Computed values

- tetragonal Co3RhZr4 (#123): MACE-MPA-0 (machine-learned potential) energy of formation -0.40 eV/atom
- Mg5SSe4 (Immm): optB88-vdW (remark: doubtful: it includes the strain energy of another functional's geometry) energy of formation -1.42 eV/atom